Formula	Symmetry	Case	Method	Remark	Result
V3Ir2	P4/mmm	-	DFT-PBEsol	-	E_f -0.39 eV/atom
TaCu	R-3m	-	vdW-DF3-opt1	-	E_f 0.26 eV/atom
TlNiF3	Pm-3m	in the TlPdF3 lattice	DFT-PBEsol	-	shear modulus (VRH average) 22.78 GPa; E_VRH 58.27 GPa; stiffness matrix element C11 67.22 GPa; stiffness matrix element C12 32.22 GPa; stiffness matrix element C44 27.18 GPa; largest on-site spin moment 1.732 μB
CaIn2Sb	P4/mmm	-	DFT-r2SCAN	-	density 5.989 g/cm3
Hf2ZrSnS8	P1	P = 1.5 GPa	GW (G₀W₀@r²SCAN)	-	theoretical band gap 1.40 eV
Pb2CuO2ClBr	I4mm	-	DFT-r2SCAN	-	volume 19.4 Å³/atom
MnGe	Pm-3m	-	DFT (LDA)	doubtful: the cell is unstable against strain in DFT	shear modulus (VRH average) 53.04 GPa; E_VRH 146.1 GPa; stiffness matrix element C11 303.2 GPa; stiffness matrix element C12 145.3 GPa; stiffness matrix element C44 40.45 GPa; VRH Poisson's ratio 0.377
PbMg2S3	P3m1	-	MACE-MPA-0 (machine-learned potential)	-	lowest q = 0 optical phonon frequency ν_opt (minus sign if imaginary) 25.27 1/cm
B20 CrGe	P213	under uniaxial strain of +1.5% in the [111] direction	DFT-HSE06	-	density of states N(E) averaged over approximately EF ± 0.2 eV 0.383 states/eV per atom; spin polarization ratio near the Fermi energy -8.79 %; largest on-site spin moment 3.669 μB; total energy per atom referenced to zero strain -4.513 meV per atom; uniaxial stress (+ tensile, − compressive) -0.770 GPa
HfCoGe2	P4/nmm	-	DFT (LDA)	-	theoretical band gap 0.00 eV
SrSi4O9	P-6c2	-	GW (G₀W₀@PBEsol)	-	theoretical lowest direct band-gap energy E_dir 7.271 eV
Zr2IrNiGe4	Pm	-	MS0	doubtful: it includes the strain energy of another functional's geometry	E_f -0.50 eV/atom
PbTi4O9	C2	-	DFT-PBEsol	-	low-frequency dielectric constant 29.5
SrAu3Ni2	P6/mmm	-	MS1	-	spin polarization ratio near the Fermi energy -50.90 %; largest on-site spin moment 0.370 μB
Fe2CoB2	Immm	-	DFT-PBEsol	-	E_f -0.33 eV/atom
Na2CdMnCl6	R3	-	DFT-PBEsol	-	volume 23.1 Å³/atom
ZrGeO4	R-3m	-	DFT-r2SCAN	-	electron effective mass 1.01 m_0
Hf2In2C	R-3m	(0001) biaxial strain, ε = -1.5%	PET-OMat-S (machine-learned potential)	-	total energy per atom referenced to zero strain 6.609 meV per atom; half-trace of the in-plane stress tensor (compression negative) -3.685 GPa
ZnSeO4	I41/a	-	r²SCAN+D3(BJ)	-	median energy of optical transitions 9.790 eV
La3Pt2CuIn3	P-62m	-	DFT-PBEsol	-	lowest q = 0 optical phonon frequency ν_opt (minus sign if imaginary) 72.08 1/cm
Mo5Ru3Ni2	Cm	-	DFT-PBEsol	-	density of states N(E) averaged over approximately EF ± 0.2 eV 0.951 states/eV per atom
Co5PtCu	I4mm	strained +1.5% in shear between [110] and [001]	HSE12	doubtful: the cells may be in different spin or electronic states, so their differences needn't come from the stated change	net magnetization 1.45 Bohr magnetons per atom
AuSb3O6	P2/m	P = 15 GPa	DFT-PBEsol	-	mh* (harmonic average over directions) 1.833 m_0
Al5HfN6	C2/m	-	PET-OMat-S (machine-learned potential)	-	E_f -1.17 eV/atom